## BiGa2S4 (P4/nnc), (110) surface
r²SCAN results
surface energy: 0.33 J/m2

## gamma-Ca2SiO4 (011) (Pnma)
r²SCAN results
surface energy: 1.22 J/m2